Calculated properties

r2SCAN linear response, Monte Carlo gives CoFe4Si (P4/mmm) (transition: Néel) an AFM transition temperature T_N from linear-response Jij of 1789 K.